Simulation summary

A sheet of SnSiTe (P4/nmm) (2 layers) was studied in r2SCAN+rVV10, where its electron work function equals 5.12 eV.

A sheet of Bi2SSeTe (R3m) (1 layer) was studied in PBE+D3(BJ) (remark: doubtful), where its ionisation energy equals 5.91 eV.